DFT results

Ba3Al2TiO8 (Cm), +0.5% biaxial strain in the (001) plane / MACE-MPA-0 (machine-learned potential) / cell volume per atom 15.7 Å^3/atom
AgAu4Pd (No. 187), under 9 GPa / GGA-PBEsol / cell volume per atom 16.2 Å^3/atom
Ca2HfRuO6 (No. 12), in the Sr2HfRuO6 lattice / GGA-PBE / density of states within about 0.2 eV of the Fermi energy 0.344 states/eV per atom / near-EF spin polarization -99.93 % / maximum spin magnetic moment on a single atom 1.423 Bohr magnetons
CrCl3 (chromic chloride), isolated sheet / MS2 / total magnetic moment per atom 0.75 μ_B/atom
NiPd5Ge2Si (No. 6), in the PtPd5Ge2Si lattice / GGA-PBE / mean NN distance 2.475 Å / mean Ni-site bond distance (CN = 13) 2.858 Å
Sc2TaNbN4 (No. 156) / GGA-PBE / a 3.088 Å / lattice parameter c 21.24 Å / theoretical density 7.949 g/cm^3 / mean NN distance 2.206 Å / shortest Sc–neighbor distance in the first coordination shell 2.191 Å / largest Sc–ligand distance in the first coordination shell 2.257 Å
Ti2PtPdSi2 (Pmn21), +2.4% uniaxial strain along [001] / r²SCAN / strain energy Es 6.837 meV/atom / uniaxial stress (tension positive) 6.169 GPa
CuAu-ordered Ga2SbAs (P-4m2) / GGA-PBEsol / a 4.178 Å / lattice parameter c 5.901 Å / theoretical density 5.420 g/cm^3 / mean NN distance 2.531 Å / shortest As–neighbor distance in the first coordination shell 2.503 Å / largest As–ligand distance in the first coordination shell 2.503 Å